{"compound": "hydroxylated rutile SnO2(110) with terminal OH groups at 4.7 per nm² and bridging OH groups at 4.7 per nm²", "system": "O atom (in CH3O3S; bonded to S, and to Sn of the surface) of the adsorbed product of the step OH* + MeSO3H → O3SMe* + H2O, adsorbed at an areal density of 0.78/nm²", "method": "r2SCAN+rVV10", "remark": "the product may have lower forms", "bond length O-S [Å]": 1.50, "bond length O-Sn (to the surface) [Å]": 2.07, "height above the adsorbate-free surface's top heavy atom [Å]": 0.1}